DFT results

crystal & case & functional & remark & result \\
\hline
amorphous In-Ga oxide (In:Ga = 3:1) & O atom (of those within 4 Å) whose 1s level changes most at an O vacancy (charge +2) & LAK with a full core hole on r²SCAN geometries & such values missed their lab check; a learned potential made the glass; some sites aren't minima in HSE06; some sites include a lasting rearrangement of the glass & scatter (1σ) of the shift of the centroid of the O K-edge absorption (over 35 sites) 0.25 eV; shift of the centroid of the O K-edge absorption (relative to the same atom without the defect, mean over the 7 sites where it's bonded to 2 In and 1 Ga) 0.00 eV; shift of the centroid of the O K-edge absorption (relative to the same atom without the defect, mean over the 6 sites where it's bonded to 2 In and 2 Ga) -0.19 eV; shift of the centroid of the O K-edge absorption (relative to the same atom without the defect, mean over the 6 sites where it's bonded to 3 In) 0.05 eV; shift of the centroid of the O K-edge absorption (relative to the same atom without the defect, mean over the 6 sites where it's bonded to 3 In and 1 Ga) -0.24 eV; shift of the centroid of the O K-edge absorption (relative to the same atom without the defect, mean over the 8 sites where it's bonded to 4 In) -0.21 eV \\
amorphous gallium-zinc oxide (2:1 Ga:Zn) & O atom (of those within 4 Å) whose 1s level changes most at an O vacancy (charge +2) & r²SCAN with a full core hole & such values missed their lab check; a learned potential made the glass; some sites include a lasting rearrangement of the glass & scatter (1σ) of the shift of the centroid of the O K-edge absorption (over 34 sites) 0.32 eV; shift of the centroid of the O K-edge absorption (relative to the same atom without the defect, mean over the 14 sites where it's bonded to 2 Ga and 1 Zn) -0.07 eV; shift of the centroid of the O K-edge absorption (relative to the same atom without the defect, mean over the 3 sites where it's bonded to 2 Ga and 2 Zn) -0.12 eV; shift of the centroid of the O K-edge absorption (relative to the same atom without the defect, mean over the 9 sites where it's bonded to 3 Ga) -0.24 eV; shift of the centroid of the O K-edge absorption (relative to the same atom without the defect, mean over the 3 sites where it's bonded to 3 Ga and 1 Zn) 0.06 eV; shift of the centroid of the O K-edge absorption (relative to the same atom without the defect, mean over the 3 sites where it's bonded to 1 Ga and 3 Zn) -0.51 eV \\